Simulation summary

Crystal	Space group	Case	Theory	Remark	Result	lab value
BaTlO6I	P312, No. 149	-	WC	-	electron effective mass 0.45 electron masses	-
HfNbSe2Te2	P-3m1	-	optB88-vdW	without LO-TO splitting	highest zone-center phonon 245 cm⁻¹	-
HfSnTe4	P3m1	-	DFT (LDA)	-	density of states within about 0.2 eV of the Fermi level 0.388 states/eV per atom	-
HfZr3Mo6Cr2	R3m, No. 160	-	DFT (PBEsol)	-	bulk modulus 202 GPa	-
Ag2InGaTeSe3	P1, No. 1	-	HISS	-	electron effective mass 0.12 electron masses	-
BaCa4Cd	P4/mmm	-1.5% biaxial strain in the (001) plane	r2SCAN+D3(BJ)+SOC	-	density of states within about 0.2 eV of the Fermi level 1.147 states/eV per atom; mean in-plane stress, positive in tension -0.354 GPa	-
TaNbWMo	F-43m, No. 216	-	TM	-	volume 16.6 Å³ per atom	-
NiAl4	R-3m, No. 166	-	DFT (PBEsol)	without LO-TO splitting	highest zone-center phonon 333 cm⁻¹	-
Au2CdSiTe4	I-42m	-	BEEF-vdW	without LO-TO splitting	highest zone-center phonon 313 cm⁻¹	-
TiSnPtS6	R3, No. 146	+2.4% (0001) biaxial strain	DFT (LDA)	-	volume 19.7 Å³ per atom	-
SiN2	Pa-3	-1% uniaxial strain along [111]	N12	-	energy relative to the unstrained cell 2.241 meV/atom; uniaxial stress, positive in tension -8.891 GPa	-
ZrTiAg	I4mm	+1% uniaxial strain along [100]	hybrid DFT (HSE06)	-	volume 19.3 Å³ per atom	-
Zn5S4Te	R3m, No. 160	-	WC	-	calculated band gap 0.19 eV	-
InGa4P2Sb3	R3m, No. 160	at 4 gigapascals	rVV10	-	density of states within about 0.2 eV of the Fermi level 0.031 states/eV per atom	-
strontium indate	Pnma, No. 62	uniaxial [001] strain of -1.2%	hybrid DFT (HSE06)	-	calculated smallest direct gap 3.559 eV	unstrained SrIn2O4 (tunnel structure, Pnma): band gap 3.6 eV
Si4GeSn3	R3m, No. 160	-1% (0001) biaxial strain	DFT (r2SCAN)	-	density of states within about 0.2 eV of the Fermi level 0.174 states/eV per atom; energy relative to the unstrained cell 2.048 meV/atom; mean in-plane stress, positive in tension -1.365 GPa	-
Sn3GeO6	R3	-	r2SCAN+rVV10	-	calculated band gap 2.91 eV	-
Pt7Ni	Fm-3m, No. 225	+2% (001) biaxial strain, out-of-plane dimension fixed	MEAM (force field)	-	lowest optical phonon at the zone centre (negative if imaginary) 76.22 cm⁻¹	-
Mg2Zn3Se3TeS	Cm, No. 8	-	hybrid DFT (HSE06)	-	calculated band gap 2.14 eV	-
ScPd2Cu	P4/mmm	-	DFT (r2SCAN)	without LO-TO splitting	highest zone-center phonon 232 cm⁻¹	-
Li2CdSiS3Te	Cm, No. 8	-	DFT (r2SCAN)	-	mean distance from S to its 4 nearest neighbours 2.406 Å	-
Y2ZrAs3	I4/mmm	-	DFT (r2SCAN)	-	density 5.939 g/cm³; mean distance to the nearest neighbour 2.799 Å; lattice constant a 4.027 Å; lattice constant c 17.03 Å; mean distance from the As site to its 6 nearest neighbours 2.845 Å	-
Sn2Pb3Se2Te3	R3m	-	DFT (PBEsol)	without LO-TO splitting	highest zone-center phonon 140 cm⁻¹	-
SrCaGe	F-43m, No. 216	-	PET-OMat-S (machine-learned potential)	-	bulk modulus 31 GPa	-
BeZnGe2N4	I-4, No. 82	-	DFT (PBEsol)	-	bulk modulus 190 GPa	-
ScInO2	P63/mmc	-	MACE-MPA-0 (machine-learned potential)	-	lowest optical phonon at the zone centre (negative if imaginary) -58.37 cm⁻¹	-
In5P2Sb3	R3m, No. 160	-	DFT (r2SCAN)	without LO-TO splitting	highest zone-center phonon 306 cm⁻¹	-
Ag2ZnPbS4	I-4, No. 82	-1.5% (001) biaxial strain, out-of-plane dimension fixed	hybrid DFT (HSE06)	-	calculated smallest direct gap 0.826 eV; energy relative to the unstrained cell 4.175 meV/atom; mean in-plane stress, positive in tension -1.924 GPa	-
Pt3VSe2Te6	P3m1	-	rVV10	-	density of states within about 0.4 eV of the Fermi level 0.636 states/eV per atom; spin polarisation near the Fermi level 12.40 %; largest spin moment on one atom 1.449 μB	-
TaMo5	P2/m, No. 10	uniaxial [100] strain of -1%	DFT (PBEsol)	doubtful: it relaxed to a cell whose proportions differ from the given one's by over 8%; without LO-TO splitting	highest zone-center phonon 271 cm⁻¹	-
Sc2O2Se	P-3m1, No. 164	-	PET-OMAD-S (machine-learned potential)	-	elastic constant C44 87.16 GPa; Poisson's ratio (Hill average) 0.272; longitudinal speed of sound in a polycrystal 6.954 km/s; transverse speed of sound in a polycrystal 3.894 km/s; elastic Debye temperature 534.8 K	-
HgTe	F-43m	+2% uniaxial strain along [111]	DFT (r2SCAN)	-	energy relative to the unstrained cell 2.234 meV/atom; uniaxial stress, positive in tension 1.044 GPa	-